First-principles data

When Ge2O11Rb3U2 (space group P21/c) is calculated with r2SCAN+U, the net magnetization is 0.06 μB/atom. We ran r²SCAN on GaGdGe2O7 (space group P21/c) and found that its Gd magnetic moment is 6.87 μ_B.